Calculated properties

The reaction [C6H6N]* + Ru(dmpd)2 → dmpd* + [C6H6N]Ru(dmpd) (Ru(dmpd)2 = bis(2,4-dimethylpentadienyl)ruthenium) at a full inhibitor layer of aniline (bound by aniline → C6H6N* + ½ H2; 5.4 per nm²) on bare Cu(111) (1.48 nm² cell, gas at 10 Pa) was studied in transition-state theory on rev-vdW-DF2//r2SCAN+rVV10 (remark: not checked against measurements; a surface atom is drawn up, over an unknown barrier; an inhibitor lifts off the surface, over an unknown barrier; from a constrained structure, not a true saddle; with estimated vibrations), where its log10 of the rate constant of the reaction from the adsorbed state in s⁻¹ (250 °C) equals -16.0.

Within transition-state theory on optB88-vdW//r2SCAN+rVV10, the reaction ZnEt2 → ZnEt* + Et* (ZnEt2 = diethylzinc) on amorphous HfO2 surface with an OH density of 6.7 nm⁻² (1.19 nm² supercell, gas pressure 10 Pa) (remark: r2SCAN+rVV10 missed its lab check on sticking probabilities; one patch of a glass that a learned potential made; with estimated vibrations) is found to have a log10 of the rate constant of the reaction from the adsorbed state in s⁻¹ (250 °C) of 5.4.

The reaction MoO2Cl2 → MoO2Cl2* (between the inhibitors) at a full inhibitor layer of hexanethiol (bound by HexSH → C6H13S* + ½ H2; 5.9 per nm²), less one molecule per cell, on pristine Mo(110) (1.54 nm² supercell, gas pressure 10 Pa) was studied in transition-state theory on rev-vdW-DF2//r2SCAN+rVV10 (remark: not checked against measurements; from a constrained structure, not a true saddle; the adsorbed precursor is ionized, so this holds only at about one per cell; the inhibitors move aside, over an unknown barrier; the reference layer relaxed to a lower form; the top may be a constrained point on the way into the layer; with estimated vibrations), where its log10 of the rate constant of the reaction from the adsorbed state in s⁻¹ (400 °C) equals 6.4.

Within transition-state theory on rev-vdW-DF2//r2SCAN+rVV10, the reaction [C6H15O3Si]* + HfCp2Me2 → Me* + [C6H15O3Si]Hf(C5H5)2Me* (HfCp2Me2 = bis(cyclopentadienyl)dimethylhafnium) at a full inhibitor layer of trimethoxy(propyl)silane (bound by Si(nPr)(OMe)3 → SiC6H15O3* + ½ H2; 1.9 per nm²) on bare Ru(0001) (1.57 nm² cell, gas at 10 Pa) (remark: not checked against measurements; an unconfirmed saddle; with estimated vibrations) is found to have a log10 of the rate constant of the reaction from the adsorbed state in s⁻¹ (250 °C) of -0.8.

Within transition-state theory on rev-vdW-DF2//r2SCAN+rVV10, the reaction Hf(NMe2)4 → Hf(NMe2)3* + NMe2* (Hf(NMe2)4 = tetrakis(dimethylamido)hafnium) on bare tetragonal W2N(001) (β-Mo2N structure type) (1.46 nm² supercell, gas pressure 10 Pa) (remark: this method missed its lab check on sticking probabilities; its electronic state is in doubt; the saddle may be that of another motion; the slab has a lower form; with estimated vibrations) is found to have a log10 of the rate constant of the reaction from the adsorbed state in s⁻¹ (250 °C) of 8.4.

Within transition-state theory on optB88-vdW//r2SCAN+rVV10, the reaction O-[C6H11]* + Ru(EtCp)2 → O-Ru(EtCp)* + [C6H11]EtCp (Ru(EtCp)2 = bis(ethylcyclopentadienyl)ruthenium) at a full inhibitor layer of 3-hexyne (bound by hexyne + H* → C6H11*; 3.1 per nm²) on TiN(111) terminated by a full O overlayer where the next N plane would sit, with one H per three O (1.62 nm² supercell, gas pressure 10 Pa) (remark: not checked against measurements; from a constrained structure, not a true saddle; other bonds change too; with estimated vibrations) is found to have a log10 of the rate constant of the reaction from the adsorbed state in s⁻¹ (250 °C) of -52.8.

The reaction NH2* + APTES → C9H22NO3Si* + NH3 (APTES = (3-aminopropyl)triethoxysilane) on amorphous Si3N4 with 4.3 NH2 and 4.3 NH per nm² (1.16 nm² cell, gas at 10 Pa) was studied in transition-state theory on rev-vdW-DF2//r2SCAN+rVV10 (remark: this method missed its lab check on sticking probabilities; a higher saddle may lie on the way; crowded by its periodic images; its edge-sharing tetrahedra may be unusually reactive; one patch of a glass that a learned potential made; the slab has a lower form), where its log10 of the rate constant of the reaction from the adsorbed state in s⁻¹ (250 °C) equals -2.4.

The reaction Ru(tmm)(CO)3 → Ru(tmm)(CO)2* + CO (Ru(tmm)(CO)3 = tricarbonyl(trimethylenemethane)ruthenium) at a full inhibitor layer of acetic acid (bound by AcOH + OH* → C2H3O2* + H2O; 3.8 per nm²), less one molecule per cell, on disordered RuO2 adlayer on Ru(0001) with surface OH coverage of 3.8 per nm² (model of native RuOx on Ru) (1.57 nm² supercell, gas pressure 10 Pa) was studied in transition-state theory on optB88-vdW//r2SCAN+rVV10 (remark: not checked against measurements; from a constrained structure, not a true saddle; its electronic state is in doubt; one patch of a glass that a learned potential made; the reference layer relaxed to a lower form; the true top may be higher; with estimated vibrations), where its log10 of the rate constant of the reaction from the adsorbed state in s⁻¹ (250 °C) equals -0.8.

The reaction GaCl3 → GaCl2* + Cl* at a full inhibitor layer of aniline (bound by aniline + OH* → C6H6N* + H2O; 4.5 per nm²) on amorphous Al2O3 surface with an OH density of 7.2 nm⁻² (1.11 nm² supercell, gas pressure 10 Pa) was studied in transition-state theory on ωB97M-V//r2SCAN+rVV10 (remark: not checked against measurements; one patch of a glass that a learned potential made; the slab has a lower form; with estimated vibrations), where its log10 of the rate constant of the reaction from the adsorbed state in s⁻¹ (250 °C) equals 6.1.

Within transition-state theory on HSE06-D3(BJ)//r2SCAN+rVV10, the reaction AlHMe2 → AlC2H6* + H* (AlHMe2 = hydridodimethylaluminium) on amorphous SiO2 with 4.1 OH per nm² (1.45 nm² cell, gas at 10 Pa) (remark: r2SCAN+rVV10 missed its lab check on sticking probabilities; one patch of a glass that a learned potential made; the slab has a lower form; with estimated vibrations) is found to have a log10 of the rate constant of the reaction from the adsorbed state in s⁻¹ (250 °C) of 1.6.

The reaction RuO4 → RuO3(H)* + O(H)* (in which its Ru-O bond parts, with what it took from the surface in brackets) on fully H-covered 4H-SiC(0001) with one adatom on each top Si site (0.98 nm² supercell, gas pressure 10 Pa) was studied in transition-state theory on optB88-vdW//r2SCAN+rVV10 (remark: r2SCAN+rVV10 missed its lab check on sticking probabilities; on the hexagonally stacked one of this polytype's two terraces), where its log10 of the rate constant of the reaction from the adsorbed state in s⁻¹ (250 °C) equals 7.9.

The reaction HfCp(NMe2)3 → C11H22HfN3* + H* (by C-H scission; HfCp(NMe2)3 = (cyclopentadienyl)tris(dimethylamido)hafnium) at a full inhibitor layer of 1-octanethiol (bound by OctSH → C8H17S* + ½ H2; 6.1 per nm²) on pristine W(110) (1.48 nm² supercell, gas pressure 10 Pa) was studied in transition-state theory on optB88-vdW//r2SCAN+rVV10 (remark: not checked against measurements; from a constrained structure, not a true saddle; the inhibitors move aside, over an unknown barrier; with estimated vibrations), where its log10 of the rate constant of the reaction from the adsorbed state in s⁻¹ (250 °C) equals -128.7.

Within transition-state theory on rev-vdW-DF2//r2SCAN+rVV10, the reaction O-H* + HfCp(NMe2)3 → O-Hf(NMe2)3* + CpH (HfCp(NMe2)3 = (cyclopentadienyl)tris(dimethylamido)hafnium) on Si(100)(2×1) saturated with one OH/H pair per dimer (all OH on one side of the row) (1.18 nm² supercell, gas pressure 10 Pa) (remark: this method missed its lab check on sticking probabilities; a higher saddle may lie on the way; a lower path may exist; with estimated vibrations) is found to have a log10 of the rate constant of the reaction from the adsorbed state in s⁻¹ (250 °C) of 4.9.

The reaction Ru(tmm)(CO)3 → Ru(tmm)(CO)2* + CO (Ru(tmm)(CO)3 = tricarbonyl(trimethylenemethane)ruthenium) at a full inhibitor layer of (dimethylamino)trimethylsilane (bound by SiMe3(NMe2) + H* → SiC3H9* + C2H7N; 2.8 per nm²) on (0001) surface of wurtzite CoO bearing 5.7 bridging OH groups per square nanometre, representing cobalt native oxide (1.40 nm² supercell, gas pressure 10 Pa) was studied in transition-state theory on optB88-vdW//r2SCAN+rVV10 (remark: not checked against measurements; from a constrained structure, not a true saddle; this method nearly closes the oxide's gap; with estimated vibrations), where its log10 of the rate constant of the reaction from the adsorbed state in s⁻¹ (250 °C) equals -21.0.

The reaction [C6H5N]H* + Ru(EtCp)2 → [C6H5N]Ru(EtCp)* + EtCpH (Ru(EtCp)2 = bis(ethylcyclopentadienyl)ruthenium) at a full inhibitor layer of aniline (bound by aniline + OH* → C6H6N* + H2O; 4.3 per nm²), less one molecule per cell, on amorphous InGaZnO4 surface with an OH density of 6.9 nm⁻² (1.16 nm² supercell, gas pressure 10 Pa) was studied in transition-state theory on optB88-vdW//r2SCAN+rVV10 (remark: not checked against measurements; a higher saddle may lie on the way; crowded by its periodic images; one patch of a glass that a learned potential made; the slab has a lower form; with estimated vibrations), where its log10 of the rate constant of the reaction from the adsorbed state in s⁻¹ (250 °C) equals -26.0.

The reaction MoOCl3* + H2 → MoHCl3(OH)* on amorphous TiO2 with 4.1 OH per square nanometre, following O-H* + MoOCl4 → O-MoOCl3* + HCl (1.46 nm² supercell, gas pressure 10 Pa) was studied in transition-state theory on HSE06-D3(BJ)//r2SCAN+rVV10 (remark: not checked against measurements; one patch of a glass that a learned potential made; with estimated vibrations), where its log10 of the rate constant of the reaction from the adsorbed state in s⁻¹ (250 °C) equals -6.0.

The reaction Ru(EtCp)2 → Ru(EtCp)* + EtCp* (Ru(EtCp)2 = bis(ethylcyclopentadienyl)ruthenium) at a full inhibitor layer of aniline (bound by aniline + OH* → C6H6N* + H2O; 4.9 per nm²) on hydroxylated wz-ZnO(0001) slab with a bridging OH surface density of 5.6 nm⁻² (1.44 nm² supercell, gas pressure 10 Pa) was studied in transition-state theory on optB88-vdW//r2SCAN+rVV10 (remark: not checked against measurements; from a constrained structure, not a true saddle; the polar slab has an unscreened field; with estimated vibrations), where its log10 of the rate constant of the reaction from the adsorbed state in s⁻¹ (250 °C) equals -78.9.

Within transition-state theory on optB88-vdW//r2SCAN+rVV10, the reaction Mo(NtBu)2(NMe2)* + H2 → MoH(NtBu)(NHtBu)(NMe2)* on hydroxylated monoclinic ZrO2(-111), with 4.5 bridging OH per nm², carrying the product of O-H* + Mo(NtBu)2(NMe2)2 → O-Mo(NtBu)2(NMe2)* + HNMe2 (1.33 nm² supercell, gas pressure 10 Pa) (remark: not checked against measurements; with estimated vibrations) is found to have a log10 of the rate constant of the reaction from the adsorbed state in s⁻¹ (250 °C) of -6.6.

Within transition-state theory on HSE06-D3(BJ)//r2SCAN+rVV10, the reaction PH2(tBu) → PH(tBu)* + H* (PH2(tBu) = (tert-butyl)phosphine) on chlorine-passivated Si0.5Ge0.5(100)-(2×1) surface with a single Cl on every dimer atom (1.22 nm² supercell, gas pressure 10 Pa) (remark: r2SCAN+rVV10 missed its lab check on sticking probabilities; a lower, reacted state exists; one random arrangement of the alloy; with estimated vibrations) is found to have a log10 of the rate constant of the reaction from the adsorbed state in s⁻¹ (250 °C) of 2.6.

Within transition-state theory on rev-vdW-DF2//r2SCAN+rVV10, the reaction Mo(MeCp)(CO)2(NO) → Mo(MeCp)(CO)(NO)* + CO (Mo(MeCp)(CO)2(NO) = dicarbonyl(methylcyclopentadienyl)(nitrosyl)molybdenum) on amorphous Ta2O5 with 4.7 OH per nm² (1.27 nm² cell, gas at 10 Pa) (remark: this method missed its lab check on sticking probabilities; one patch of a glass that a learned potential made; other bonds change too; the slab has a lower form; with estimated vibrations) is found to have a log10 of the rate constant of the reaction from the adsorbed state in s⁻¹ (250 °C) of -1.9.

The reaction HfCl4 → HfCl3* + Cl* at a full inhibitor layer of butylphosphonic acid (bound by BuPO3H2 → PC4H10O3* + ½ H2; 4.8 per nm²) on bare Pt(111) (1.67 nm² cell, gas at 10 Pa) was studied in transition-state theory on optB88-vdW//r2SCAN+rVV10 (remark: not checked against measurements; from a constrained structure, not a true saddle; the inhibitors move aside, over an unknown barrier; with estimated vibrations), where its log10 of the rate constant of the reaction from the adsorbed state in s⁻¹ (250 °C) equals -11.9.

Within transition-state theory on rev-vdW-DF2//r2SCAN+rVV10, the reaction C5H13O2Si* + H2 → C5H14O2Si + H* at a full inhibitor layer of trimethoxy(propyl)silane (bound by Si(nPr)(OMe)3 + H* → SiC5H13O2* + CH4O; 2.0 per nm²) on amorphous WO3 with 4.1 OH per nm² (a model of tungsten's native oxide) (1.46 nm² cell, gas at 10 Pa) (remark: r2SCAN+rVV10 missed its lab check on layers' densities and losses; one patch of a glass that a learned potential made; the saddle covers only part of the step; with estimated vibrations) is found to have a log10 of the rate constant of the reaction from the adsorbed state in s⁻¹ (250 °C) of -12.9.

The reaction Ru(C6H6)(chd) → Ru(C6H6)* + chd* (Ru(C6H6)(chd) = (benzene)(1,3-cyclohexadiene)ruthenium) on pristine C54-TiSi2(001) (1.57 nm² supercell, gas pressure 10 Pa) was studied in transition-state theory on rev-vdW-DF2//r2SCAN+rVV10 (remark: this method missed its lab check on sticking probabilities; from a constrained structure, not a true saddle; the adsorbed molecule has a nearly broken bond; the slab has a lower form; with estimated vibrations), where its log10 of the rate constant of the reaction from the adsorbed state in s⁻¹ (250 °C) equals 5.7.